At the r2SCAN level, Sr2BeO3 (C2/c) shows a shear modulus of 45 GPa and a modulus of elasticity in tension of 114 GPa.
According to r2SCAN+U+rVV10, rhombohedral titanium oxide Ti8O13 (R-3, #148) has a shear modulus of 66 GPa and a modulus of elasticity in tension of 175 GPa.
According to r2SCAN, tetragonal CaPdAu2 intermetallic (P4/mmm, #123) (no spin) has a shear modulus of 24.7 GPa and a modulus of elasticity in tension of 68.5 GPa.
According to r2SCAN, ReO3-type aluminium fluoride has a shear modulus of 84 GPa and a modulus of elasticity in tension of 210 GPa.
At the r2SCAN level, orthorhombic titanium iron silicide TiFe14Si (Cmmm, #65) shows a shear modulus of 75 GPa and a modulus of elasticity in tension of 195 GPa.
According to r2SCAN+rVV10, orthorhombic indium tin sulfide InSn2S4 (Cmmm, #65) has a shear modulus of 28 GPa and a modulus of elasticity in tension of 73 GPa.
At the r2SCAN level, orthorhombic scandium titanium nitride ScTi2N3 (Immm, #71) shows a shear modulus of 190 GPa and a modulus of elasticity in tension of 461 GPa.
According to r2SCAN, monoclinic scandium zirconium nitride Sc3ZrN3 (C2/m, #12) has a shear modulus of 117 GPa.
According to r2SCAN, trigonal strontium digermanide has a shear modulus of 33 GPa and a modulus of elasticity in tension of 81 GPa.
At the r2SCAN level, Te2Se (P63mc) shows a shear modulus of 11 GPa and a modulus of elasticity in tension of 28 GPa.
At the r2SCAN level, tetragonal Cd5 O1 S4 (I-4, #82) shows a shear modulus of 17 GPa and a modulus of elasticity in tension of 47 GPa.
According to r2SCAN, Ti4CN3 (Pm-3m) has a shear modulus of 210 GPa and a modulus of elasticity in tension of 507 GPa.
According to r2SCAN, orthorhombic Ag1 Ca1 O4 P1 (Cmcm, #63) has a shear modulus of 42 GPa and a modulus of elasticity in tension of 112 GPa.
According to r2SCAN, orthorhombic lithium manganese iron oxide LiMnFeO4 (Imma, #74) has a shear modulus of 71 GPa and a modulus of elasticity in tension of 182 GPa.
According to r2SCAN, cubic magnesium chromium telluride MgCr2Te4 (Fd-3m, #227) has a shear modulus of 23 GPa and a modulus of elasticity in tension of 59 GPa.
At the r2SCAN level, rhombohedral magnesium osmium fluoride MgOsF6 (R-3, #148) shows a shear modulus of 25 GPa and a modulus of elasticity in tension of 57 GPa.